When cubic Mg4SiGeSe8 (F-43m) is calculated with WC (remark: doubtful: it includes the strain energy of another functional's geometry), the mixing energy relative to Mg2SiSe4 and Mg2GeSe4 in the Fd-3m structure is 0.772 meV per atom.